Task: estimate the HSE06+D3(BJ)//r2SCAN+rVV10 result for a 6-atom Rh cluster on hydroxylated α-Al<sub>2</sub>O<sub>3</sub>(0001), with 15.3 bridging OH per nm² (most favorable adsorption geometry found, cluster unreacted with the surface) (remark: the same calculation in r2SCAN+rVV10 missed its lab check; the program warned about an electronic state).
Answer: average adatom–adatom binding energy per atom of the cluster, isolated-adatom reference (positive = attractive) 1.64 eV, cohesive energy per atom of the adsorbed cluster, including its bonding to the surface, vs. free atoms (positive = bound) 2.69 eV and E<sub>frag</sub> (4 + 2 atoms, fragments adsorbed) 3.20 eV

Task: estimate the rev-vdW-DF2 result for a 6-atom Rh cluster on CH<sub>3</sub>-terminated Si(111), with one CH<sub>3</sub> per top-layer Si atom (most favorable adsorption geometry found, cluster unreacted with the surface) (remark: the same calculation in r2SCAN+rVV10 missed its lab check; may include a change of the surface itself; an atom lies within the surface; includes the cost of raising sunken adatoms to the surface; rests on an intact structure that is metastable against reacting with the surface).
Answer: average adatom–adatom binding energy per atom of the cluster, isolated-adatom reference (positive = attractive) -1.37 eV and detachment energy of one atom to an isolated adatom -0.81 eV

Task: estimate the r2SCAN+rVV10 result for a cluster of 3 W atoms on the clean Ti termination of TiN(111) (most favorable adsorption geometry found, cluster unreacted with the surface) (remark: this method missed its lab check; the program warned about an electronic state; the slab's magnetism may be an artefact).
Answer: average adatom–adatom binding energy per atom of the cluster, isolated-adatom reference (positive = attractive) 1.07 eV and detachment energy of one atom to an isolated adatom 1.58 eV

Task: estimate the rev-vdW-DF2 result for 3-atom manganese nucleus on α-cristobalite SiO<sub>2</sub>(101) bearing 4.9 single (non-geminal) silanols per nm² (most favorable adsorption geometry found, cluster unreacted with the surface) (remark: the same calculation in r2SCAN+rVV10 missed its lab check; rests on an intact structure that is metastable against reacting with the surface).
Answer: average adatom–adatom binding energy per atom of the cluster, isolated-adatom reference (positive = attractive) 0.53 eV, detachment energy of one atom to an isolated adatom 1.07 eV and cohesive energy per atom of the adsorbed cluster, including its bonding to the surface, vs. free atoms (positive = bound) 0.92 eV